Ni_Rh at the Σ3 (111)[11̄0] STGB in CsCl-type RhAl, A = 0.61 nm² per solute / PBEsol (remark: not checked against measurements; the fracture surfaces are metastable) / Rice-Wang change in the work of separation per solute atom (negative if embrittling) (solute at its most stable site on either fracture surface) -0.62 eV
Zn at the bcc Mo Σ9 (114)[11̄0] symmetric tilt GB, A = 0.84 nm² per solute / PBEsol (remark: only its sign in r2SCAN was checked against measurements) / Rice-Wang change in the work of separation per solute atom (negative if embrittling) (solute at its most stable site on either fracture surface) -1.12 eV
S at the coincidence interface of Rh(111) with N-terminated WC-type TaN(0001), one solute atom per 1.00 nm², matched at 16:13 surface cells, rotated by 13.9°, TaN strained by 1.5% and 1.5% / RPBE (remark: the same calculation in r2SCAN missed its lab check; an idealized interface, with no sites tried inside the TaN; the fracture surfaces are metastable) / Rice-Wang change in the work of separation per solute atom (negative if embrittling) (solute on the TaN fracture surface) -1.19 eV
oxygen at the (101̄3)[12̄10] symmetric tilt grain boundary in hcp ruthenium, A = 0.67 nm² per solute / RPBE (remark: only its sign in r2SCAN was checked against measurements) / Rice-Wang change in the work of separation per solute atom (negative if embrittling) (solute at its most stable site on either fracture surface) -3.43 eV
interstitial H at the metastable form of the coincidence interface of NiAl(110) with N-terminated wurtzite AlN(000-1), 1 solute per 0.93 nm², 8:11 surface unit cell match, twist angle 12.4°, AlN strain 3.7% and -2.7% / r²SCAN (remark: this method missed its lab check; an idealized interface, with no sites tried inside the AlN; the clean interface may be only metastable; the conductor would break within itself first; the fracture surfaces are metastable) / Rice-Wang change in the work of separation per solute atom (negative if embrittling) (solute on the NiAl fracture surface) -0.71 eV / change in the work of separation per area (solute on the NiAl fracture surface) -0.12 J/m²
interfacial Mn at coincident Mo(110)/3C-SiC(111) (Si-terminated), 1 solute per 0.84 nm², 6:5 surface unit cell match, twist angle 19.5°, SiC strain 2.3% and 0.2% / PBEsol (remark: the same calculation in r2SCAN missed its lab check; an idealized interface, with no sites tried inside the SiC; includes a transfer of charge that parted faces wouldn't have) / Rice-Wang change in the work of separation per solute atom (negative if embrittling) (solute on the SiC fracture surface) 0.02 eV
Si impurity in the Σ17 (410)/[001] symmetrical tilt grain boundary of fcc Cu, A = 0.79 nm² per solute / r²SCAN (remark: only its sign was checked against measurements) / Rice-Wang change in the work of separation per solute atom (negative if embrittling) (solute left where the cleavage finds it) 0.00 eV / change in the work of separation per area (solute left where the cleavage finds it) 0.00 J/m²
N at the coincidence interface of Mo(110) with N-terminated TiN(111), 1 solute per 0.98 nm², 14:13 surface unit cell match, twist angle 0.8°, TiN strain 0.2% and -2.7% / RPBE (remark: the same calculation in r2SCAN missed its lab check; an idealized interface, with no sites tried inside the TiN; the fracture surfaces are metastable) / Rice-Wang change in the work of separation per solute atom (negative if embrittling) (solute on the Mo fracture surface) -1.21 eV
interstitial hydrogen at the coincidence boundary between B20-type CoSi(001) and the N-terminated TiN(111) surface, 1 solute per 1.15 nm², 6:15 surface unit cell match, twist angle 0°, TiN strain 1.5% and -2.4% / RPBE (remark: the same calculation in r2SCAN missed its lab check; an idealized interface, with no sites tried inside the TiN; the host has moments that may be an artifact; the interface was relaxed in a higher electronic state) / Rice-Wang change in the work of separation per solute atom (negative if embrittling) (solute on the TiN fracture surface) -1.21 eV
Cl solute at the Σ7(321)[1̄11] STGB of fcc Rh, A = 0.81 nm² per solute / PBEsol (remark: only its sign in r2SCAN was checked against measurements) / Rice-Wang change in the work of separation per solute atom (negative if embrittling) (solute left where the cleavage finds it) -2.56 eV
P substituting for Al at the metastable form of the coincidence interface of RuAl(110) with O-terminated α-quartz SiO2(0001), 1 solute per 1.26 nm², 10:6 surface unit cell match, twist angle 0°, SiO₂ strain 1.1% and -1% / RPBE (remark: the same calculation in r2SCAN missed its lab check; an idealized interface, with no sites tried inside the SiO2; the partner has distorted; the clean interface may be only metastable; the host has moments that may be an artifact; the interface was relaxed in a higher electronic state; the conductor would break within itself first; the fracture surfaces are metastable; the bare oxygen-rich face may have a lower form) / Rice-Wang change in the work of separation per solute atom (negative if embrittling) (solute on the RuAl fracture surface) -0.33 eV
C54 TiSi₂ with P substituted on Si sites at the (113) twin boundary, solute coverage of one atom per 0.72 nm², a < b < c setting / r²SCAN (remark: not checked against measurements; the fracture surfaces are metastable) / Rice-Wang change in the work of separation per solute atom (negative if embrittling) (solute at its most stable site on either fracture surface) -0.67 eV / change in the work of separation per area (solute at its most stable site on either fracture surface) -0.15 J/m² / free-surface segregation energy from a substitutional site in bulk TiSi2 (negative if bound) (solute at its most stable site on either fracture surface) -0.87 eV
F segregated to the coincidence interface between Mo(110) and Ti(0001), solute coverage 1 atom per 1.05 nm², 15:14 coincidence cell, 0.4° rotation, Ti strained 1.4% and -0.6% / PBEsol (remark: the same calculation in r2SCAN missed its lab check; an idealized interface, with no sites tried inside the Ti; the partner has distorted; a lower, rearranged form isn't counted) / Rice-Wang change in the work of separation per solute atom (negative if embrittling) (solute on the Ti fracture surface) -1.96 eV
S substituting for Mo at the coincidence interface of tetragonal MoSi2(110) with N-terminated wurtzite AlN(000-1), one solute atom per 0.71 nm², matched at 4:9 surface cells, rotated by 0.1°, AlN strained by -2.8% and -3.1% / RPBE (remark: the same calculation in r2SCAN missed its lab check; an idealized interface, with no sites tried inside the AlN; the conductor would break within itself first; the fracture surfaces are metastable) / Rice-Wang change in the work of separation per solute atom (negative if embrittling) (solute on the MoSi2 fracture surface) -3.90 eV
interfacial Al at coincident Ru(0001)/TaN(0001) (WC type, Ta-terminated), 1 solute per 1.01 nm², 16:13 surface unit cell match, twist angle 13.9°, TaN strain 2.2% and 2.2% / PBEsol (remark: the same calculation in r2SCAN missed its lab check; an idealized interface, with no sites tried inside the TaN; the conductor would break within itself first) / Rice-Wang change in the work of separation per solute atom (negative if embrittling) (solute on the TaN fracture surface) 0.46 eV
Al₃Sc (L12, Cu3Au structure type), Σ5 (210)[001] symmetric tilt GB, Cu on Sc site, A = 1.12 nm² per solute / PBEsol (remark: not checked against measurements) / Rice-Wang change in the work of separation per solute atom (negative if embrittling) (solute at its most stable site on either fracture surface) 0.07 eV